Simulation summary

According to GGA-PBEsol, the (110) surface of NbNi2Sn in Fm-3m (8.7 Å film) has an electronic density of states near the Fermi level (within about 0.2 eV) of 0.584 states/eV per atom.
At the HISS+SOC level, Sr$_{2}$PtIn$_{6}$ in P$\bar{3}$m1 (remark: doubtful) shows an electronic density of states near the Fermi level (within about 0.2 eV) of 0.479 states/eV per atom.
According to r2SCAN+SOC, the (0001) facet of Sr$_{3}$RhN$_{3}$ in P6$_{3}$/m (10.5 Å thick layer) has an electronic density of states near the Fermi level (within about 0.2 eV) of 0.854 states/eV per atom.
At the LDA level, the (100) surface of ZnAl in P4/nmm (4.2 Å film) shows an electronic density of states near the Fermi level (within about 0.2 eV) of 0.511 states/eV per atom.